| formula | case | method | remark | result |
|---|---|---|---|---|
| Zn0.67Mg0.33O (wurtzite), Sc content 4.17% of cation sites, compensating cation vacancies 2.08% of cation sites | unstressed, disorder represented by a single Zn29Mg16Sc2O48 quasirandom cell | PBEsol | not checked against measurements; functionals disagree widely | electromechanical coupling factor kt² 19.9 % |
| the intermediate in the aqueous cleavage of the Si-H bond of Si(SiH3)3-H (a cluster model of silicon) by OH⁻ | 3 further explicit waters, etchant at 1 mol/L, associative path; at this point: adduct | B3LYP-D4/C-PCM | - | Si-H bond distance (bond to the leaving group) 1.498 Å; Si–O bond distance (new bond) 1.845 Å; angle between the newly formed bond and the leaving-group bond 92 degrees |
| N_Mo in MoSi2(110) (tetragonal, Mo/Si termination, site depth 4.6 Å) | N displaced from the lattice site after relaxation | RPBE on rescaled rev-vdW-DF2 geometries | the same calculation in rev-vdW-DF2 missed its lab check on pure metals | substitution energy of N for Mo (N referenced to gas-phase NH3 minus 3/2 H2, Mo to solid Mo) 5.41 eV |
| Ge(111):Cl with one Cl per top Ge | etch step (*Ge)GeCl3 → *GeCl + GeCl2(g) (GeCl2 leaving; once the site has reacted with 2 HCl), 1.25 nm² supercell | rev-vdW-DF2//r2SCAN+rVV10 | not checked against measurements; includes the strain of a crowded layer | ΔE_r for forming the adsorbed products, before they desorb -0.56 eV |
| bare W(110) surface versus an amorphous Si3N4 surface with 4.3 NH2 per nm² and 4.3 NH per nm² | initial uptake of Hf(NO3)4 after the inhibitor bis(dimethylamino)dimethylsilane (100 Pa; a full layer wherever it stays), precursor pressure of 10 Pa | transition-state theory on r2SCAN+rVV10 (no better than guessing on published processes) | this method missed its lab check on sticking probabilities; first steps on ideal surfaces, not a film's selectivity; one patch of a glass that a learned potential made; the slab has a lower form; this approach missed its lab check on selectivity; uptake on Si3N4 may be too high; uptake on W(110) may be too high | log10 uptake rate on W(110) minus log10 uptake rate on Si3N4 at 150 °C 0.0; log10 uptake rate on W(110) minus log10 uptake rate on Si3N4 at 250 °C 0.7; log10 uptake rate on W(110) minus log10 uptake rate on Si3N4 at 350 °C 1.7 |
| Si–Si bond cleavage by water in the Si cluster model Si(SiH3)(OH)2-SiH3 in the aqueous phase | 3 additional explicit water molecules, pure water, direct pathway without an adduct | ωB97M-V/SMD//B3LYP-D4 | this method missed its lab check | gas-phase electronic contribution to ΔG‡ at 25 °C 60.7 kJ/mol; continuum solvation term of the activation Gibbs energy ΔG‡ at 25 °C -25.8 kJ/mol; ZPE contribution to ΔG‡ at 25 °C 6.6 kJ/mol; thermal enthalpy component of the free energy barrier at 25 °C -3.6 kJ/mol; −TΔS‡ at 25 °C 49.0 kJ/mol |
| Mg/Sn co-substituted wurtzite GaN with cation-site fractions of 4.17% Mg and 4.17% Sn | stress-free, Ga44Mg2Sn2N48 SQS supercell, one configuration, monodomain | r2SCAN+rVV10 | not checked against measurements | e33 piezoelectric coefficient 0.87 C/m2; e31 piezoelectric coefficient -0.46 C/m2; e15 piezoelectric coefficient -0.33 C/m2; effective thin-film piezoelectric coefficient e31,f -0.68 C/m2 |
| attack by OH⁻(aq) on the SiON model cluster SiF3-OSi(NH2)3 with rupture of the Si–O bond | 3 extra explicit H2O, [etchant] = 1 M, associative pathway | PBE0-D3(BJ)/SMD//B3LYP-D4 | this method missed its lab check | free energy of the pre-reaction complex with respect to the isolated reactants at 25 °C 32.5 kJ/mol; ΔG(INT1, adduct) at 25 °C relative to separated reactants 12.6 kJ/mol; relative Gibbs energy of the adduct INT2 (25 °C, separated reactants as zero) -65.9 kJ/mol; ΔG(separated reactants → adduct IM3) at 25 °C -24.9 kJ/mol; ΔG(separated reactants → adduct Int4) at 25 °C -33.4 kJ/mol; Gibbs free energy of the fifth transition state (Si–O bond cleavage) relative to the separated reactants at 25 °C -3.1 kJ/mol |